According to r²SCAN, Ag₂Mg₃F₈ (C2/m) has a mean Ag Bader volume of 21.4 Å³, a mean Mg Bader volume of 4.5 Å³ and a mean F Bader volume of 14.8 Å³. At the r²SCAN level, La₇Sn₃ (C2/m) shows a mean La Bader volume of 28.7 Å³ and a mean Sn Bader volume of 41.1 Å³. At the r²SCAN level, ScTaCo2Sb2 (Pmn21) shows a mean Sc Bader volume of 11.0 Å³, a mean Ta Bader volume of 15.5 Å³, a mean Co Bader volume of 15.4 Å³ and a mean Sb Bader volume of 24.7 Å³. According to r²SCAN, Fe₃Ni₃P₂ (C2) has a mean Fe Bader volume of 10.4 Å³, a mean Ni Bader volume of 10.5 Å³ and a mean P Bader volume of 13.2 Å³. At the r²SCAN level, Mg6ZnIn3 (P21/m) shows a mean Mg Bader volume of 9.0 Å³, a mean Zn Bader volume of 33.4 Å³ and a mean In Bader volume of 42.7 Å³. According to r²SCAN, BaSrInSn (Amm2) has a mean Ba Bader volume of 32.8 Å³, a mean Sr Bader volume of 24.4 Å³, a mean In Bader volume of 45.5 Å³ and a mean Sn Bader volume of 50.9 Å³. At the r2SCAN+rVV10 level, C₁₉H₁₆BrP (P2₁) shows a mean C Bader volume of 10.6 Å³, a mean H Bader volume of 6.8 Å³, a mean P Bader volume of 18.6 Å³ and a mean Br Bader volume of 32.7 Å³. According to r²SCAN, BaMn₃Ge₂ (P6₃/mmc) has a mean Ba Bader volume of 29.0 Å³, a mean Mn Bader volume of 15.1 Å³ and a mean Ge Bader volume of 27.2 Å³.